Calculated properties

We ran r2SCAN on an additional Ge atom in phosphosilicate glass (PSG) containing one P atom for every eight Si atoms (ground-state site in each structural model, averaged over models) (remark: not checked against measurements; the glass is a bond-switching model; inside a band) and found that its transition level above valence band (+3/+2) is -1.20 eV. When Cu on Zr's site in HfZrO4 in Cmmm is calculated with r2SCAN with HSE06 band edges (remark: less sure for a partly filled d or f shell; the host's gap may be too narrow; this method missed its lab check), the transition level above valence band (+2/-1) is 0.53 eV, the transition level below conduction band (+2/-1) is 4.77 eV, the transition level above valence band (-1/-2) is 1.95 eV, the transition level below conduction band (-1/-2) is 3.35 eV, the transition level above valence band (-2/-3) is 3.71 eV and the transition level below conduction band (-2/-3) is 1.59 eV. We ran DD-r2SCAN on interstitial B in alpha-quartz SiO2 in P3221 (net spin 0 μB at charge +1 and 1 μB at charge 0, in a metastable form at charge 0) (remark: one charge is never the lowest (negative U)) and found that its transition level above valence band (+1/0) is 8.46 eV and its transition level below conduction band (+1/0) is 2.12 eV. We ran r2SCAN with HSE06 band edges on Pb on Ga's site in Ga3AlP4 in P-43m (an ordered alloy) (remark: spin-orbit coupling matters here, and is left out; this method missed its lab check) and found that its transition level above valence band (+1/0) is 1.59 eV, its transition level below conduction band (+1/0) is 0.70 eV, its transition level above valence band (0/-1) is 2.01 eV and its transition level below conduction band (0/-1) is 0.27 eV. When Ar at an interstitial site (Ar_i) in α-BeO is calculated with HSE06 (remark: the carriers may be the host's own; a lower state may be missing; the host's gap may be too narrow; this method missed its lab check), the transition level above valence band (0/-2) is 7.89 eV, the transition level below conduction band (0/-2) is 1.67 eV, the transition level above valence band (-2/-4) is 9.15 eV and the transition level below conduction band (-2/-4) is 0.42 eV. We ran HISS on the P–Mg complex (PC–MgSi) in 4H-SiC (on the quasi-cubic site of C and the quasi-cubic site of Si, net spin 3 μB at charge +2 and 2 μB at charge +1) (remark: the spin is unsure; this method missed its lab check) and found that its transition level above valence band (+2/+1) is 0.30 eV and its transition level below conduction band (+2/+1) is 3.38 eV. We ran HISS on Ir substituting for Ti (IrTi) in tetragonal SrTiO3 (total spin moment of 1 μB in the 0 charge state and 0 μB in the -1 charge state) (remark: depends on the cell's size; may include a distortion of the host itself; this method missed its lab check) and found that its transition level above valence band (0/-1) is 2.35 eV and its transition level below conduction band (0/-1) is 1.71 eV. When Au on Si's site in HfSiO4 in I41/amd is calculated with DD-RSH-CAM (remark: spin-orbit coupling matters here, and is left out; less sure for a partly filled d or f shell), the transition level above valence band (+1/0) is 1.81 eV, the transition level below conduction band (+1/0) is 7.09 eV, the transition level above valence band (0/-1) is 3.02 eV, the transition level below conduction band (0/-1) is 5.87 eV, the transition level above valence band (-1/-2) is 4.46 eV and the transition level below conduction band (-1/-2) is 4.43 eV. When Er substituting for Ti (ErTi) in rhombohedral BaTiO3 is calculated with DD-RSH-CAM (remark: this method missed its lab check; 4f levels left out), the transition level above valence band (+1/-1) is 1.34 eV and the transition level below conduction band (+1/-1) is 3.85 eV. We ran r2SCAN with HSE06 band edges on Mo substituting for Al (MoAl) in ordered AlSb0.125As0.875 in F-43m (ordered alloy, 16e Wyckoff site, mixed As3Sb1 coordination shell, average bond length 2.49 Å) (remark: less sure for a partly filled d or f shell) and found that its transition level above valence band (+1/0) is 1.13 eV and its transition level below conduction band (+1/0) is 0.53 eV. Experiment gives GaP (F-43m) a defect level above the valence band of 1.13 eV (for Cr, acceptor, neutral to singly ionized (0/-), substitutional Ga site). We ran r2SCAN on Cr substituting for Ga (CrGa) in zinc-blende GaP in F-43m (ground-state structure at each charge state q) (remark: not checked against measurements) and found that its transition level above valence band (0/-1) is 0.94 eV, its pressure coefficient of the transition level's height above the valence band (0/-1) is 10 meV/GPa and its pressure coefficient of the transition level's depth below the conduction band (0/-1) is -29 meV/GPa. When Si at an interstitial site (Si_i) in rhombohedral LaAlO3 is calculated with HSE06 (remark: r2SCAN misplaces the host's 4f levels; a lower state may be missing; a charge may not be stable; the host's gap may be too narrow; this method missed its lab check), the transition level above valence band (+2/+1) is 4.33 eV, the transition level below conduction band (+2/+1) is 1.15 eV, the transition level above valence band (+1/0) is 4.40 eV and the transition level below conduction band (+1/0) is 1.08 eV. We ran DD-r2SCAN on the vacancy–Hf complex (VGa–HfGa) in monoclinic Ga2O3 (ground-state structure at each charge state q) (remark: its two charges lie on unlike sites or axes; not checked against measurements) and found that its transition level above valence band (0/-2) is 2.74 eV, its pressure coefficient of the transition level's height above the valence band (0/-2) is 14 meV/GPa and its pressure coefficient of the transition level's depth below the conduction band (0/-2) is 31 meV/GPa. When the Ag interstitial defect in hydrogenated amorphous silicon nitride with excess Si (SiN:H, 13 at.% H) (ground-state site in each structural model, averaged over models) is calculated with r2SCAN+rVV10 on r2SCAN geometries (remark: not checked against measurements; the glass is a bond-switching model), the transition level above valence band (+1/-1) is 1.09 eV. When OH on S's site in free-standing monolayer MoSSe (Janus 2H) is calculated with r2SCAN+rVV10 (remark: depends on the cell's size; such values missed their lab check), the transition level above valence band (0/-1) is 1.85 eV, the transition level below conduction band (0/-1) is -0.19 eV and the transition level relative to the vacuum level (0/-1) is -4.03 eV. When Ti on Bi's site in rhombohedral Bi2Se3 in R-3m is calculated with HSE06 (remark: spin-orbit coupling matters here, and is left out; less sure for a partly filled d or f shell; this method missed its lab check), the transition level above valence band (+1/0) is 0.54 eV and the transition level below conduction band (+1/0) is 0.30 eV. We ran DD-RSH-CAM on Co substituting for B (CoB) in Al7BN8 in Cm (chemically ordered alloy) (remark: less sure for a partly filled d or f shell; a charge may not be stable; this method missed its lab check) and found that its transition level above valence band (+2/+1) is 0.23 eV, its transition level below conduction band (+2/+1) is 5.67 eV, its transition level above valence band (+1/0) is 0.31 eV and its transition level below conduction band (+1/0) is 5.59 eV. We ran DD-RSH-CAM on Ba on Y's site in rhombohedral YOF in R-3m (remark: the host's gap may be too wide; this method missed its lab check) and found that its transition level above valence band (+3/+2) is 1.63 eV, its transition level below conduction band (+3/+2) is 6.89 eV, its transition level above valence band (+2/+1) is 1.94 eV, its transition level below conduction band (+2/+1) is 6.59 eV, its transition level above valence band (+1/-1) is 2.71 eV and its transition level below conduction band (+1/-1) is 5.82 eV. We ran r2SCAN with HSE06 band edges on Pb substituting for Cd (PbCd) in zinc-blende CdS in F-43m (remark: spin-orbit coupling matters here, and is left out) and found that its transition level above valence band (+2/+1) is 0.41 eV, its transition level below conduction band (+2/+1) is 1.70 eV, its transition level above valence band (+1/0) is 0.92 eV and its transition level below conduction band (+1/0) is 1.19 eV. When Rh substituting for Pb (RhPb) in ordered PbZr0.5Ti0.5O3 in R3m (site 3a, first coordination shell 9 × O, average site–O distance 2.77 Å) is calculated with DD-RSH-CAM (remark: less sure for a partly filled d or f shell), the transition level above valence band (0/-1) is 2.36 eV and the transition level below conduction band (0/-1) is 2.05 eV. We ran HSE06 on the C–C complex (CSi–CSi) in beta-Si3N4 (spin state with total moment 1 μB for defect charge +1 and 0 μB for defect charge 0, metastable form of the defect at charge 0) (remark: the pair isn't bound at some charges) and found that its transition level above valence band (+1/0) is 1.43 eV and its transition level below conduction band (+1/0) is 4.33 eV. When B substituting for Sn (BSn) in inverse spinel Zn2SnO4 in P4122 is calculated with HSE06 (remark: the host's gap may be too narrow; not checked against measurements), the transition level above valence band (+2/+1) is 0.95 eV and the transition level below conduction band (+2/+1) is 2.36 eV. When S substituting for O (SO) in ZrSiO4 in I41/amd is calculated with G₀W₀@r2SCAN + r2SCAN relaxation energies (remark: an unsure finite-size correction; the host's gap may be too narrow; not converged with the cell's size; not checked against measurements), the transition level above valence band (+4/+2) is 1.45 eV. We ran HSE06 on Li substituting for Si (LiSi) in Si2ON2 in Cmc21 (remark: the host's gap may be too narrow) and found that its transition level above valence band (+3/+1) is 0.63 eV. We ran DD-RSH-CAM on As substituting for Zn (AsZn) in ordered ZnSe0.25S0.75 in P-43m (chemically ordered alloy) and found that its transition level above valence band (+1/0) is 2.27 eV, its transition level below conduction band (+1/0) is 1.44 eV, its transition level above valence band (0/-1) is 2.88 eV and its transition level below conduction band (0/-1) is 0.82 eV. When an adatom of Al on the Se face of free-standing Janus 2H-WSSe monolayer is calculated with HSE06 (remark: such values missed their lab check), the transition level above valence band (+1/0) is 1.56 eV, the transition level below conduction band (+1/0) is 0.68 eV, the transition level relative to the vacuum level (+1/0) is -4.26 eV, the transition level above valence band (0/-1) is 2.45 eV, the transition level below conduction band (0/-1) is -0.21 eV and the transition level relative to the vacuum level (0/-1) is -3.36 eV. We ran HSE06 on a substitutional Fe dopant (FeC) in C in Fd-3m (ground-state structure at each charge state q) and found that its transition level above valence band (+1/0) is 0.36 eV, its pressure coefficient of the transition level's height above the valence band (+1/0) is -1 meV/GPa and its pressure coefficient of the transition level's depth below the conduction band (+1/0) is 7 meV/GPa. We ran DD-r2SCAN on the vacancy–P complex (VSi–PGe) in zinc-blende Si0.5Ge0.5 (chemically ordered alloy, total spin moment of 2 μ_B in the -1 charge state and 1 μ_B in the -2 charge state) (remark: the spin is unsure) and found that its transition level above valence band (-1/-2) is 0.86 eV and its transition level below conduction band (-1/-2) is 0.24 eV. We ran HISS on La substituting for Hf (LaHf) in HfO2 in Pca21 (total spin moment of 3 μB in the +2 charge state and 2 μB in the +1 charge state) (remark: the same atoms are lower as another defect; the spin is unsure; the host itself traps this carrier about as well; this method missed its lab check) and found that its transition level above valence band (+2/+1) is 0.80 eV and its transition level below conduction band (+2/+1) is 6.17 eV. When the O–In complex (O_i–In_Si) in diamond cubic Si in Fd-3m (total spin moment of 1 μB in the 0 charge state and 0 μB in the -1 charge state) is calculated with r2SCAN (remark: the pair isn't bound at some charges; this method missed its lab check), the transition level above valence band (0/-1) is 0.17 eV and the transition level below conduction band (0/-1) is 0.60 eV. We ran r2SCAN+rVV10 with HSE06 band edges + a hydrogenic model with r2SCAN's band mass on Si on Sb's site in GaAlSb2 in P-4m2 (an ordered alloy) (remark: spin-orbit coupling matters here, and is left out; this method missed its lab check) and found that its transition level above valence band (0/-1) is 0.02 eV and its transition level below conduction band (0/-1) is 1.07 eV. When the vacancy–Sc complex (VO–ScZr) in monoclinic ZrO2 in P21/c (ground-state structure at each charge state q) is calculated with HSE06 (remark: its two charges lie on unlike sites or axes; not checked against measurements), the transition level above valence band (0/-1) is 4.50 eV, the pressure coefficient of the transition level's height above the valence band (0/-1) is 5 meV/GPa and the pressure coefficient of the transition level's depth below the conduction band (0/-1) is -9 meV/GPa.